Relaxed structures from a DFT study of Ni(Me-amd)2 adsorbed on Al/Ni-terminated NiAl(110) precovered with 5.5 C2H5 per nm²

They can include metastable forms and reference structures, such as a clean host or a free molecule. Learned potentials proposed many of the starting structures, and made any amorphous part.

A slab (Al56C26H63N4Ni57), relaxed in rev-vdW-DF2 with the first 56 atoms held:
206
Lattice="14.112 0 0 -4.704 11.6418 0 0 0 27.5" pbc="T T F"
Ni 0 0 6
Ni 7.056 0 6
Al 4.704 0.832 6
Al 11.76 0.832 6
Ni 2.352 1.663 6
Ni 9.408 1.663 6
Al 0 2.495 6
Al 7.056 2.495 6
Ni 4.704 3.326 6
Ni 11.76 3.326 6
Al 2.352 4.158 6
Al 9.408 4.158 6
Ni 0 4.989 6
Ni 7.056 4.989 6
Al -2.352 5.821 6
Al 4.704 5.821 6
Ni 2.352 6.652 6
Ni 9.408 6.652 6
Al 0 7.484 6
Al 7.056 7.484 6
Ni -2.352 8.316 6
Ni 4.704 8.316 6
Al 2.352 9.147 6
Al 9.408 9.147 6
Ni 0 9.979 6
Ni 7.056 9.979 6
Al -2.352 10.81 6
Al 4.704 10.81 6
Ni 3.528 0 8.037
Ni 10.584 0 8.037
Al 1.176 0.832 8.037
Al 8.232 0.832 8.037
Ni 5.88 1.663 8.037
Ni 12.936 1.663 8.037
Al 3.528 2.495 8.037
Al 10.584 2.495 8.037
Ni 1.176 3.326 8.037
Ni 8.232 3.326 8.037
Al -1.176 4.158 8.037
Al 5.88 4.158 8.037
Ni 3.528 4.989 8.037
Ni 10.584 4.989 8.037
Al 1.176 5.821 8.037
Al 8.232 5.821 8.037
Ni -1.176 6.652 8.037
Ni 5.88 6.652 8.037
Al 3.528 7.484 8.037
Al 10.584 7.484 8.037
Ni 1.176 8.316 8.037
Ni 8.232 8.316 8.037
Al -1.176 9.147 8.037
Al 5.88 9.147 8.037
Ni -3.528 9.979 8.037
Ni 3.528 9.979 8.037
Al 1.176 10.81 8.037
Al 8.232 10.81 8.037
Al 7.054 2.474 10.023
Al 2.373 4.147 10.011
Al 9.417 4.132 10.039
Ni -0.028 4.965 10.036
Al 4.733 5.784 9.999
Ni 9.403 6.621 10.044
Ni 2.391 6.656 9.993
Al 9.432 9.111 9.99
Ni 7.042 9.935 10.015
Al -2.331 10.766 10.026
Al 4.742 10.804 10.01
Ni -4.666 11.632 10.035
Al 4.727 0.79 10.079
Al 11.793 0.809 10.107
Ni 2.363 1.659 10.123
Ni 9.498 1.666 10.062
Al -0.01 2.457 10.066
Ni 4.676 3.253 10.114
Ni 7.095 4.999 10.065
Al -2.335 5.794 10.054
Al 0.042 7.471 10.136
Al 7.067 7.45 10.05
Ni -2.276 8.281 10.108
Ni 4.71 8.309 10.062
Al 2.357 9.123 10.078
Ni 2.361 11.59 10.064
Ni 11.754 3.277 10.205
Ni 0.016 9.913 10.263
Ni 8.227 3.306 11.913
Ni 1.216 3.36 11.873
Ni 3.585 4.99 11.893
Ni 10.513 4.97 11.91
Ni 5.854 6.598 11.932
Ni 8.271 8.283 11.91
Ni -3.535 9.902 11.89
Ni 3.62 9.998 11.915
Ni -1.251 11.592 11.904
Al 8.278 0.857 11.975
Ni 5.942 1.672 12.003
Al 1.25 5.779 12.025
Ni -1.152 6.599 12.029
Al 8.269 10.711 12.027
Ni 5.916 11.56 12.006
Ni 12.969 1.61 12.075
Al 5.904 4.137 12.092
Al 10.566 7.46 12.088
Ni 1.349 8.285 12.141
Al 1.174 0.747 12.231
Al -1.144 4.124 12.203
Al 3.555 7.402 12.162
Al 5.954 9.035 12.162
Al 1.254 10.82 12.235
Al 3.515 2.504 12.409
Al 10.583 2.418 12.485
Al 8.216 5.805 12.514
Al -1.162 9.089 12.476
H 5.668 1.469 13.795
C 5.213 10.126 13.798
C 5.859 0.357 13.95
H 13.211 1.673 13.939
H -1.217 6.295 13.922
H 4.109 10.172 13.947
H 5.528 11.197 13.908
C 0.131 1.204 13.992
C -1.503 5.2 13.95
C 2.273 8.038 14.036
H 11.532 5.237 14.185
H 3.376 7.989 14.219
H 4.904 0.057 14.409
H 0.728 2.024 14.417
H 2.043 9.061 14.374
C 3.426 2.675 14.462
C 10.191 2.659 14.511
C 7.921 5.767 14.549
C -1.197 9.464 14.507
H 7.959 0.582 14.571
H 9.091 2.74 14.591
H -1.439 10.54 14.584
H 8.871 10.829 14.582
H 2.422 3.081 14.675
H 10.57 3.666 14.749
H 1.915 5.982 14.695
H 6.861 6.043 14.692
H 5.513 3.308 14.818
H 4.342 4.636 14.767
H 3.46 1.664 14.908
H 0.32 4.404 14.904
H 8.024 4.723 14.893
H 8.777 7.737 14.94
H -0.167 9.349 14.889
C 0.063 0.026 14.975
C 6.98 0.289 14.993
C 1.638 7.014 14.976
H 0.542 7.083 14.962
H 5.546 8.292 14.989
H -3.216 8.783 14.988
C 5.827 9.358 14.993
H 6.927 9.393 14.965
C 4.479 3.589 15.091
C -0.749 4.553 15.127
H -3.639 11.257 15.174
H 11.761 1.355 15.346
H 9.892 6.401 15.259
C 8.835 6.707 15.33
H -1.173 3.563 15.354
H -1.963 7.594 15.37
C -2.186 8.673 15.361
H 2.395 10.915 15.405
H 10.123 0.717 15.53
C 10.716 1.644 15.53
H 6.782 0.977 15.834
H 13.729 0.322 15.941
H -0.82 5.165 16.044
H 1.972 7.166 16.02
H 5.493 9.795 15.952
H 4.448 3.564 16.196
H 8.58 6.749 16.405
H -2.18 9.01 16.415
H 10.672 2.044 16.56
H 1.504 1.819 16.739
H -0.391 11.535 16.813
H 9.131 3.902 16.995
H 2.444 4.541 17.13
H 5.594 5.974 17.054
C 1.603 1.571 17.808
H 1.446 0.492 17.922
H 8.77 1.239 17.897
C -0.558 11.53 17.908
C 8.729 4.056 18.009
C 6.061 5.715 18.023
N 6.939 2.278 18.093
C 7.315 3.566 18.086
H 7.027 6.243 18.078
H -1.462 10.929 18.106
H 7.331 0.233 18.152
N 6.209 4.296 18.165
C 2.501 4.39 18.226
H 8.8 5.124 18.244
C 2.95 1.992 18.301
H 0.808 2.106 18.346
C 7.809 1.181 18.436
Ni 5.124 2.763 18.372
H 0.293 11.014 18.375
N 4.029 1.218 18.456
N 3.305 3.248 18.595
H 1.469 4.293 18.605
H 9.367 3.5 18.711
H 2.933 5.297 18.669
H 5.412 6.11 18.822
H 8.024 1.132 19.522

A slab (Al56C26H63N4Ni57), relaxed in rev-vdW-DF2 with the first 56 atoms held:
206
Lattice="14.112 0 0 -4.704 11.6418 0 0 0 27.5" pbc="T T F"
Ni 0 0 6
Ni 7.056 0 6
Al 4.704 0.832 6
Al 11.76 0.832 6
Ni 2.352 1.663 6
Ni 9.408 1.663 6
Al 0 2.495 6
Al 7.056 2.495 6
Ni 4.704 3.326 6
Ni 11.76 3.326 6
Al 2.352 4.158 6
Al 9.408 4.158 6
Ni 0 4.989 6
Ni 7.056 4.989 6
Al -2.352 5.821 6
Al 4.704 5.821 6
Ni 2.352 6.652 6
Ni 9.408 6.652 6
Al 0 7.484 6
Al 7.056 7.484 6
Ni -2.352 8.316 6
Ni 4.704 8.316 6
Al 2.352 9.147 6
Al 9.408 9.147 6
Ni 0 9.979 6
Ni 7.056 9.979 6
Al -2.352 10.81 6
Al 4.704 10.81 6
Ni 3.528 0 8.037
Ni 10.584 0 8.037
Al 1.176 0.832 8.037
Al 8.232 0.832 8.037
Ni 5.88 1.663 8.037
Ni 12.936 1.663 8.037
Al 3.528 2.495 8.037
Al 10.584 2.495 8.037
Ni 1.176 3.326 8.037
Ni 8.232 3.326 8.037
Al -1.176 4.158 8.037
Al 5.88 4.158 8.037
Ni 3.528 4.989 8.037
Ni 10.584 4.989 8.037
Al 1.176 5.821 8.037
Al 8.232 5.821 8.037
Ni -1.176 6.652 8.037
Ni 5.88 6.652 8.037
Al 3.528 7.484 8.037
Al 10.584 7.484 8.037
Ni 1.176 8.316 8.037
Ni 8.232 8.316 8.037
Al -1.176 9.147 8.037
Al 5.88 9.147 8.037
Ni -3.528 9.979 8.037
Ni 3.528 9.979 8.037
Al 1.176 10.81 8.037
Al 8.232 10.81 8.037
Al 4.672 0.801 10.034
Al 11.753 0.824 10.019
Al 7.054 2.484 10.044
Al 9.399 4.144 9.96
Al 2.369 4.163 9.958
Al 4.729 5.828 10.015
Al 11.759 5.815 10.05
Al 0.029 7.5 10.027
Al 7.049 7.479 10.004
Al 9.395 9.167 10.037
Al 4.7 10.786 10.043
Ni 9.408 1.64 10.147
Ni 2.296 1.656 10.118
Al 0.004 2.518 10.102
Ni 4.749 3.33 10.063
Ni 11.745 3.318 10.093
Ni -0.018 4.997 10.083
Ni 7.065 4.982 10.073
Ni 2.4 6.685 10.104
Ni 9.392 6.659 10.129
Ni -2.39 8.301 10.072
Al 2.334 9.13 10.1
Ni 0.016 9.972 10.058
Ni 7.045 9.973 10.092
Al -2.335 10.831 10.055
Ni 2.386 11.636 10.056
Ni 0.033 0.039 10.186
Ni 4.659 8.295 10.153
Ni 10.486 4.908 11.846
Ni 3.594 4.976 11.834
Ni 10.601 0.026 11.939
Ni 5.851 1.621 11.9
Ni 12.803 1.682 11.925
Ni 1.364 3.436 11.939
Ni 8.246 3.413 11.864
Ni 5.937 6.615 11.903
Ni -1.122 6.672 11.908
Ni 8.159 8.26 11.906
Ni -3.492 9.959 11.913
Al 3.574 2.44 12.019
Al 1.226 5.816 12.028
Al -1.174 9.145 12.025
Ni 3.485 9.999 11.979
Al 5.875 9.1 12.149
Al 1.178 10.809 12.076
Al -1.198 4.168 12.245
Ni 1.103 8.287 12.187
Al 8.213 10.832 12.156
Ni -1.194 11.59 12.167
Al 8.174 0.936 12.312
Al 10.613 7.403 12.269
Al 1.234 0.892 12.375
Al 10.518 2.47 12.365
Al 5.875 4.132 12.421
Al 8.243 5.861 12.367
Al 3.495 7.476 12.455
C 1.463 4.374 13.747
H 8.532 8.697 13.693
H 10.02 9.617 13.678
C 5.198 10.241 13.739
H 4.066 10.327 13.727
H 5.507 11.334 13.662
C 8.904 9.761 13.783
H -0.317 2.14 13.87
H -1.429 6.165 13.867
Ni 9.379 4.205 13.986
H 1.063 5.372 14.037
H 6.019 2.302 14.138
H 0.644 3.734 14.091
C -1.465 5.075 14.125
C -1.487 11.132 14.133
H 13.629 0.455 14.207
C 0.274 1.246 14.166
H 11.551 4.913 14.201
H 4.697 6.079 14.161
C 0.95 7.917 14.188
N 8.289 1.093 14.334
H 3.54 4.734 14.323
N 10.553 7.295 14.297
H 5.169 7.72 14.343
H -1.032 10.153 14.339
N 10.196 2.465 14.378
C 6.106 3.382 14.365
H 7.205 3.535 14.435
N 8.613 5.969 14.376
H 1.635 7.096 14.439
C 4.275 7.079 14.352
H -0.055 7.537 14.407
H -1.902 8.549 14.372
H -2.551 10.993 14.375
H 3.004 3.078 14.508
H 1.957 11.454 14.453
H 12.243 2.8 14.596
C 2.682 4.12 14.61
H 6.546 5.737 14.585
H 4.853 0.747 14.827
C 9.136 1.842 15.011
C 9.686 6.584 14.993
H 2.317 9.385 14.985
H 0.64 9.938 14.989
C 7.31 0.372 15.132
C 3.828 0.492 15.101
H 3.26 1.425 15.104
C -2.554 8.017 15.071
C 1.28 9.06 15.132
C 11.411 2.464 15.212
C 7.394 6.024 15.207
C 5.528 9.886 15.21
H 6.347 9.164 15.315
C 8.714 10.123 15.278
C -0.841 4.94 15.532
H 7.928 10.867 15.459
H 11.638 1.437 15.551
C 0.751 1.468 15.608
H 7.217 7.058 15.551
H 6.673 1.038 15.733
H 1.369 2.365 15.729
C 5.458 3.641 15.731
H 2.474 4.298 15.683
H -0.008 5.64 15.69
H -1.914 7.357 15.676
H -3.014 8.766 15.736
H 4.653 9.454 15.709
H 9.642 10.533 15.697
H -0.458 3.937 15.766
C 3.717 7.069 15.782
H 5.811 10.787 15.78
H 3.094 11.295 15.811
H 4.592 2.991 15.903
H 5.119 4.674 15.887
H 2.877 6.373 15.91
H 8.458 9.232 15.874
H 1.339 0.621 15.987
H 3.829 0.109 16.143
H 11.345 3.128 16.086
H 7.426 5.353 16.077
H 3.364 8.05 16.119
H 1.169 8.748 16.191
H -0.114 1.582 16.289
H -1.592 5.17 16.31
C 9.027 1.947 16.515
H 6.172 3.424 16.548
C 9.779 6.524 16.501
H 4.501 6.753 16.497
H 7.979 2.064 16.816
H 10.822 6.436 16.825
H 9.591 2.802 16.898
H 9.223 5.668 16.897
H 9.405 1.035 17.009
H 9.374 7.439 16.966

A slab (Al56C18H45Ni56), relaxed in rev-vdW-DF2 with the first 56 atoms held:
175
Lattice="14.112 0 0 -4.704 11.6418 0 0 0 27.5" pbc="T T F"
Ni 0 0 6
Ni 7.056 0 6
Al 4.704 0.832 6
Al 11.76 0.832 6
Ni 2.352 1.663 6
Ni 9.408 1.663 6
Al 0 2.495 6
Al 7.056 2.495 6
Ni 4.704 3.326 6
Ni 11.76 3.326 6
Al 2.352 4.158 6
Al 9.408 4.158 6
Ni 0 4.989 6
Ni 7.056 4.989 6
Al -2.352 5.821 6
Al 4.704 5.821 6
Ni 2.352 6.652 6
Ni 9.408 6.652 6
Al 0 7.484 6
Al 7.056 7.484 6
Ni -2.352 8.316 6
Ni 4.704 8.316 6
Al 2.352 9.147 6
Al 9.408 9.147 6
Ni 0 9.979 6
Ni 7.056 9.979 6
Al -2.352 10.81 6
Al 4.704 10.81 6
Ni 3.528 0 8.037
Ni 10.584 0 8.037
Al 1.176 0.832 8.037
Al 8.232 0.832 8.037
Ni 5.88 1.663 8.037
Ni 12.936 1.663 8.037
Al 3.528 2.495 8.037
Al 10.584 2.495 8.037
Ni 1.176 3.326 8.037
Ni 8.232 3.326 8.037
Al -1.176 4.158 8.037
Al 5.88 4.158 8.037
Ni 3.528 4.989 8.037
Ni 10.584 4.989 8.037
Al 1.176 5.821 8.037
Al 8.232 5.821 8.037
Ni -1.176 6.652 8.037
Ni 5.88 6.652 8.037
Al 3.528 7.484 8.037
Al 10.584 7.484 8.037
Ni 1.176 8.316 8.037
Ni 8.232 8.316 8.037
Al -1.176 9.147 8.037
Al 5.88 9.147 8.037
Ni -3.528 9.979 8.037
Ni 3.528 9.979 8.037
Al 1.176 10.81 8.037
Al 8.232 10.81 8.037
Al 7.051 2.474 10.025
Al 2.373 4.148 10.01
Ni -0.025 4.967 10.029
Al -2.335 5.796 10.045
Al 4.732 5.783 10
Ni 2.39 6.655 9.994
Al 9.431 9.113 9.991
Ni 7.044 9.936 10.015
Al -2.33 10.77 10.028
Al 4.74 10.803 10.008
Ni -4.667 11.633 10.034
Al 4.727 0.793 10.08
Al 11.792 0.808 10.109
Ni 2.365 1.664 10.128
Ni 9.497 1.666 10.065
Al -0.007 2.457 10.064
Ni 4.675 3.254 10.111
Al 9.419 4.133 10.051
Ni 7.093 4.998 10.072
Ni 9.402 6.618 10.051
Al 7.067 7.45 10.051
Al 0.041 7.473 10.135
Ni -2.275 8.285 10.114
Ni 4.707 8.307 10.061
Al 2.357 9.123 10.077
Ni 2.358 11.589 10.062
Ni 11.755 3.277 10.199
Ni 0.017 9.917 10.261
Ni 8.213 3.299 11.916
Ni 1.22 3.365 11.875
Ni 3.58 4.989 11.896
Ni 10.534 4.987 11.915
Ni 5.848 6.599 11.931
Ni 8.267 8.291 11.91
Ni -3.539 9.915 11.891
Ni 3.619 9.998 11.916
Ni -1.25 11.603 11.906
Al 8.271 0.853 11.971
Ni 5.935 1.673 12.013
Al 1.244 5.783 12.026
Ni -1.164 6.603 12.025
Al 8.267 10.718 12.036
Ni 5.908 11.555 12.006
Ni 12.969 1.616 12.075
Al 5.894 4.138 12.099
Al 10.558 7.478 12.083
Ni 1.346 8.288 12.135
Al 1.17 0.755 12.232
Al -1.137 4.128 12.178
Al 3.551 7.402 12.165
Al 5.951 9.035 12.154
Al 1.251 10.822 12.237
Al 3.521 2.514 12.441
Al 10.588 2.416 12.456
Al 8.218 5.816 12.495
Al -1.164 9.096 12.465
H 5.679 1.459 13.819
C 5.208 10.136 13.782
H 13.182 1.689 13.93
C -1.577 5.239 13.891
H -1.293 6.336 13.888
H 4.105 10.176 13.94
H 5.518 11.208 13.899
C 5.86 0.346 13.963
C 0.123 1.262 13.979
C 2.261 8.021 14.03
H 11.452 5.273 14.108
H 3.362 7.975 14.224
H 4.904 0.046 14.42
H 0.692 2.115 14.375
H 2.024 9.041 14.37
C 3.377 2.633 14.495
H 9.038 2.727 14.515
C 10.141 2.684 14.464
C 7.908 5.711 14.525
C -1.217 9.454 14.496
H 7.955 0.583 14.597
H -1.436 10.533 14.581
H 2.377 3.062 14.674
H 10.47 3.708 14.702
H 1.899 5.96 14.673
H 6.849 5.997 14.662
H 8.891 10.914 14.679
H 7.987 4.653 14.827
H 3.352 1.609 14.908
H 0.222 4.45 14.896
H 4.375 4.54 14.878
H 0.522 7.059 14.93
H -3.256 8.799 14.934
H -0.195 9.313 14.889
H 6.932 9.395 14.931
C 0.109 0.121 15.006
C 6.983 0.249 15.002
C 1.618 6.989 14.956
H 5.548 8.299 14.969
C 5.832 9.364 14.971
H 5.448 3.146 15.062
C -0.853 4.586 15.085
H 8.751 7.652 15.072
C 4.413 3.493 15.224
H -3.585 11.358 15.169
H -1.275 3.593 15.294
H 9.875 6.302 15.285
H -2.024 7.596 15.347
C -2.235 8.677 15.329
H 11.746 1.536 15.447
C 8.816 6.594 15.376
H 2.418 10.861 15.368
H 10.174 0.729 15.468
C 10.663 1.713 15.526
H 6.772 0.885 15.88
H 5.51 9.802 15.932
H 13.833 0.463 15.982
H -0.962 5.193 16.001
H 1.939 7.134 16.004
H 4.244 3.497 16.316
H 8.555 6.538 16.448
H -2.247 9.018 16.38
H 10.47 2.1 16.542
